* Ni2Al3 (P-3m1), exchange of a host Ni atom with a neighboring Ni vacancy, jump vector (0.33, 0.67, 0.71) in fractional coordinates, jump length 4.15 Å: DFT-r2SCAN (remark: not checked against measurements; the jump passes through an intermediate minimum) saddle-point energy relative to the initial state 2.61 eV
* a free-standing (011) film of 7 cation layers cut from monoclinic (P21/c) ZrO2, bare: r²SCAN+rVV10 (remark: not checked against measurements; the k-mesh can miss a band edge) electron affinity (E_vac − bulk EC), higher-E_vac face 2.54 eV, EA (bulk band edge, lower-vacuum-level surface) 2.14 eV
* methylated amorphous SiO2 (a model of SiOCH), with 2.8 Si-CH3 and 1.4 OH per nm², Si3H8 adsorbed, 1.45 nm² cell: HSE06-D3(BJ)//r²SCAN+rVV10 (remark: not checked against measurements; one patch of a glass that a learned potential made; the slab may have a lower form) energy of molecular adsorption, with negative values meaning bound -0.68 eV
* N-for-O substitution with extra H near the interface of a-SiO2 capping a-InGaZnO4 (model 2), a-InGaZnO4 side of interface 1, d = 1.5 Å: DFT-HSE06 (remark: one site in one model) M_tot (spin) for charge state 0 0.00 Bohr magnetons
* anatase TiO2(101) without adsorbates, etch step CH3F(g) → CH3 (on 1 O) + F (on 1 Ti) (CH3F breaking its C-F bond), in-plane supercell area: 1.16 nm2: r²SCAN+rVV10 (remark: not checked against measurements) adsorption energy of the reactant in the initial state, negative when bound -0.66 eV, energy of reaction, separated reactants to product -1.30 eV
* Ce-substituted polar orthorhombic HfO2 (6.25% of cation sites) with plane-by-plane dopant filling of adjacent cation planes normal to the Pca2_1 c axis, σ = 0, Hf30Ce2O64 supercell: DFT (LDA) (remark: not checked against measurements) calculated band gap (counting any defect levels) 2.17 eV
* BN (F-43m), interstitial As, charge -1, no free-carrier scattering: PBEsol (partly with r²SCAN force constants) + T-matrix and Boltzmann transport (remark: the same calculation in r2SCAN missed its lab check on dopants that give free carriers; the defect's scattering is probably a little low; from a small supercell, whose images affect the defect strongly) phononic thermal conductivity at 300 K with 1 × 10¹⁷ defects per cubic centimeter 861 W/m-K, kL (300 K, defect conc. 1e18 cm⁻³) 809 W/m-K, 300 K lattice thermal conductivity at a defect density of 1E19 cm-3 591 W/m-K, kph (300 K, defect conc. 1e20 cm⁻³) 254 W/m-K
* Mo(110) slab with a p(2×1) array of O adatoms in threefold-coordinated hollows (½ monolayer), I atom (bonded to C, and to 2 Mo of the surface) of intact adsorbed EtI, adsorbate coverage of 0.89 per nm²: r²SCAN on r²SCAN+rVV10 geometries ground-state partial charge on I from Bader analysis 0.05 e, Bader charge of I with the core hole (hole charge included) 0.28 e, increase in the adsorbate's Bader electron population with the core hole (an overestimate of the charge transfer) 0.71
* bare, unpassivated (0001) surface of the α polymorph of Al2O3, C atom (bonded to H, 2 C and Co; one of 5 alike) of intact adsorbed CoCp(CO)2, adsorbate coverage of 0.73 per nm²: r²SCAN on r²SCAN+rVV10 geometries ground-state partial charge on C from Bader analysis -0.12 e, Bader charge of C with the core hole (hole charge included) -1.23 e, increase in the adsorbate's Bader electron population with the core hole (an overestimate of the charge transfer) 0.10, range of initial-state C 1s core-level shifts among like atoms (max − min) 0.58 eV
* Si-terminated bare CoSi2(111) surface (outermost trilayer Si-Co-Si), surface Si atom (bonded to 3 Co and 2 Si, and to Cl and Hf of the adsorbate; level with the adsorbate-free surface's top heavy atom; one of 2 alike) beside intact adsorbed HfCl4, adsorbate coverage of 0.91 per nm²: RPBE ΔSCF on r²SCAN+rVV10 geometries (remark: its lab check passed, but had no case like this; at best metastable, as a reacted form is lower) Si 2p3/2 BE (vs. EF, one-point calibration to experiment) 99.51 eV, Si 2p3/2 binding energy shift relative to the substrate peak 0.01 eV
* amorphous InGaZnO4 of low density (5.24 g/cm³), In atom (bonded to 5 O at 2.01 to 2.48 Å), defect-free, quenched sample 6: HSE06 on r²SCAN geometries (remark: such values missed their lab check, which had only other elements; a learned potential made the glass) ¹¹⁵In NMR quadrupolar coupling parameter C_Q 404 MHz
* thermal ALD of Ir on Ir(111) from IrCl(CO)3, then O3, then H2, doses: 10 Pa for 2 s then 100 Pa for 10 s then 100 Pa for 10 s, with 5 s purges: a mean-field microkinetic model on r²SCAN+rVV10//rev-vdW-DF2 (worse than guessing on published processes) (remark: this model missed its lab check; the model has no sink for the precursor's carbon, so any that stays limits growth; self-limited growth) net growth per cycle (GPC) of Ir at 100 °C 0.24 atoms/nm², net growth per cycle (GPC) of Ir at 200 °C 9.5 atoms/nm², net growth per cycle (GPC) of Ir at 300 °C 12 atoms/nm²
* the aqueous cleavage of the Si-N bond of Si(OH)3-NH2 (a cluster model of silicon nitride) by HF with H3O⁺, 3 further explicit waters, etchant at 1 mol/L, its parts already together, associative path: ωB97M-V/C-PCM//B3LYP-D4 (remark: this method missed its lab check) ΔGRC relative to isolated reactants (T = 25 °C) -32.9 kJ/mol, Gibbs energy of activation for TS1 measured from the separated reactants (Si-F formation and H transfer, 25 °C) -20.9 kJ/mol, ΔGIM relative to the sum of the isolated reactants (adduct intermediate, T = 25 °C) -62.8 kJ/mol, Gibbs free energy of TS2 (Si–N bond cleavage with H transfer) relative to the separated reactants at 25 °C -37.1 kJ/mol, relative free energy of the product complex (PC) at 25 °C, with the sum of the isolated reactants set to zero -123.2 kJ/mol
* HfZrO4 (Pc), vacancy of O next to interstitial H, polar orthorhombic phase, Hf and Zr in alternate (001) planes, charge -2, spin 1/2, on the O site with 1 Hf and 2 Zr at a mean 2.11 Å, about C1 symmetry, nucleus: H with 2 Zr at 1.99 to 2.10 Å and 1 Hf at 2.02 Å, part of the defect, 1.99 Å from the atom with the most spin: r²SCAN on HSE06 geometries isotropic component of the ¹H hyperfine tensor -22.7 MHz, axial component b of the ¹H hyperfine tensor (with A∥ = a + 2b) 8.77 MHz, spin density integrated over the atom's Voronoi cell 0.113 electrons
* GaN, Ti_i, ground-state configuration in each charge state: DFT-r2SCAN (remark: not checked against measurements) minimum principal component of the elastic dipole tensor, charge state +2, Fermi level at the valence band maximum (positive for expansion) 11.0 eV, second-largest principal value of the elastic dipole tensor Pij at q = +2 with the Fermi level at the valence band edge (positive sign for expansion) 22.5 eV, highest elastic dipole principal value for the defect with charge +2, Fermi level at the top of the valence band (expansion positive) 22.5 eV
* gas-phase dipolar dissociation e⁻ + InCl2(AsH3) → InCl2⁻ + AsH3⁺ + e⁻: PBE0-D3(BJ)//ωB97X-D3(BJ) (remark: not checked against measurements) thermochemical threshold Eth(0 K) 6.87 eV